First-principles data

formula; symmetry; case; method; remark; result; lab value
Pb4CdTe5 (lead cadmium telluride); Immm; -; DFT (PBEsol); -; bulk modulus 46 GPa; -
NiAl4Si (nickel aluminum silicide); P4/mmm; -; DFT-LDA; -; formation energy from the elements -0.27 eV atom⁻¹; -
BaCaGa4O8; Imm2; at 20 GPa; r2SCAN meta-GGA; -; calculated minimum vertical band gap 4.182 eV; -
Pb5Se3Te2; Immm; -; DFT-LDA; doubtful: it includes the strain energy of another functional's geometry; formation energy from the elements -0.41 eV atom⁻¹; -
alpha-bismuth telluride; -; at 1.5 gigapascals; rVV10; -; "frequency of the lowest Γ-point optical mode (negative values denote imaginary frequencies) 41.53 cm^-1; direction-averaged lattice contribution to the thermal conductivity at room temperature 2.093 W/(m K); in-plane (⊥ c) lattice thermal conductivity at room temperature 2.330 W/(m K); c-axis component of the lattice thermal conductivity tensor at room temperature 1.617 W/(m K); κl,avg (300 K, no isotope scattering) 2.110 W/(m K)"; Bi2Te3 (R-3m) at ambient pressure: thermal conductivity 1.5 W/(m K) (298 K, approximate), thermal conductivity 1.5 W/(m K) (in the basal plane, 300 K, lattice part), thermal conductivity 1.01 W/(m K) (single crystal, along c, lattice part)
NbW4Mo; Amm2; -; HSE06 hybrid DFT; -; calculated VBM–CBM gap 0.00 eV; -
BiRbSTe; R3m; -; DFT (PBEsol); -; volume 32.6 Å^3/atom; -
AgAsIn2S2; I-4m2; -; MACE-MPA-0 (machine-learned potential); -; "elastic tensor component C44 25.99 GPa; νH 0.357; vL (polycrystal) 3.853 km s⁻¹; vt (polycrystal) 1.817 km s⁻¹; ΘD (elastic) 203.0 K"; -
AlBP2; P3m1; cell parameters taken from GaBP2; r2SCAN meta-GGA; without LO-TO splitting; highest phonon wavenumber at q = 0 (without LO–TO splitting) 748 cm^-1; -
C6Nb2TaVW2; Amm2; -; BEEF-vdW; -; volume 10.7 Å^3/atom; -
AsGa2N; P3m1; -; r2SCAN meta-GGA; -; "a-axis lattice constant 3.598 angstrom; lattice constant c 11.89 angstrom; crystal density 5.692 g/cm3; avg. NN distance rNN 2.112 angstrom"; -
copper germanide (Cu3Ge); Pm-3m; -; SCAN+rVV10; -; volume 12.1 Å^3/atom; -
Ti-W-Pt-Al compound TiWPtAl3; Amm2; -1% axial strain in the [010] direction; r2SCAN meta-GGA; -; "a-axis lattice constant 4.209 angstrom; b-axis lattice constant 3.602 angstrom; lattice constant c 11.88 angstrom; crystal density 9.365 g/cm3; avg. NN distance rNN 2.625 angstrom; shortest W nearest-neighbour distance 2.612 angstrom"; -
Ag3VTe4 (silver vanadium telluride); P-43m; -; HSE06 hybrid DFT; -; calculated minimum vertical band gap 1.476 eV; -
AgCuCdSiSe4; I-4; -; PET-OMat-S (machine-learned potential); -; "shear modulus (VRH average) 19.80 GPa; Young's modulus (Voigt–Reuss–Hill average) 52.95 GPa; elastic tensor component C11 72.02 GPa; elastic tensor component C12 48.29 GPa; elastic tensor component C13 44.87 GPa; elastic tensor component C33 68.44 GPa"; -
BaCa2O6Se; R-3; -1% equibiaxial strain in (0001); r2SCAN meta-GGA; -; "strain energy 2.223 meV per atom; average in-plane normal stress (+ tensile, − compressive) -2.538 GPa"; -